DFT results

r2SCAN+rVV10 run on C₂₄H₂₀N₄ in I4̄2m finished: second-order elastic constant C11 = 18.2 GPa, second-order elastic constant C12 = 8.8 GPa, second-order elastic constant C13 = 5.5 GPa, second-order elastic constant C33 = 61.2 GPa, second-order elastic constant C44 = 2.6 GPa, second-order elastic constant C66 = 11.1 GPa
r2SCAN+rVV10 run on lanthanum gallium antimonide (La₂GaSb₄) in P4̄m2 finished: formation energy from the elements = -0.91 eV/atom
r2SCAN run on Y2Ni3AuGe4 in P-4m2 finished: ε2^inter(0.5 eV) = 32, ε2^inter(0.75 eV) = 29, ε2^inter(1 eV) = 27, ε2^inter(1.25 eV) = 24, ε2^inter(1.5 eV) = 19, ε2^inter(2 eV) = 13
r2SCAN run on manganese gold germanide (MnAu₆Ge) in I4/mmm finished: reflectivity (450 nm) = 54 %, reflectivity (550 nm) = 55 %, reflectivity (633 nm) = 63 %, reflectivity (650 nm) = 64 %
r2SCAN+U run on potassium thallium uranium bromide (KTlUBr₆) in P3̄1c finished: me* (DOS) = 15 m_0, effective density of states in the conduction band at 300 K = 1.5e+21 cm⁻³, separation between the lowest conduction band and the next one of the same spin = 0.00 eV, energy offset to the CBM of the other spin channel = 0.98 eV, effective hole mass = 6.9 m_0, hole density-of-states effective mass = 4.3 m_0
r2SCAN+rVV10 run on GeI₂O₆F₂ in P2₁ finished: shortest Ge–F distance = 1.79 Å, shortest I–O distance = 1.81 Å
r2SCAN+U run on Tl3Cd2NiF9 in P-3m1 finished: magnetic moment = 0.00 μB per atom
r2SCAN run on Mo₂ThCsO₈Cl in P2₁/c finished: shortest Mo–O distance = 1.71 Å, shortest Th–O distance = 2.39 Å, shortest Th–Cl distance = 2.83 Å, shortest Cs–O distance = 3.12 Å
r2SCAN+rVV10 shifted to the HSE06 gap run on Tl5IBr4 in I4/mmm finished: calculated absorption onset relative to the band gap = 0.56 eV, direct absorption edge (α = 10 μm⁻¹) = 3.61 eV, coefficient of direct absorption for 589 nm light = 0.00 per μm, ideal solar cell efficiency for a 0.5 μm thick absorber with direct absorption only = 8.3 %
r2SCAN run on IrLaPN in P4/nmm finished: modulus of elasticity in shear = 102 GPa, E-modulus = 258 GPa, Poisson's ratio = 0.27, theoretical density = 9.83 g/cc, bulk modulus = 185 GPa, universal elastic anisotropy index = 0.39
r2SCAN run on platinum aluminum iridium oxide (PtAlIrO₆) in P3̄1c finished: density of electronic states at εF = 0.33 per eV per atom
r2SCAN run on alpha-Ga2O3 in R-3c finished: average partial charge on gallium by Bader partitioning = 2.00 e, average partial charge on oxygen by Bader partitioning = -1.34 e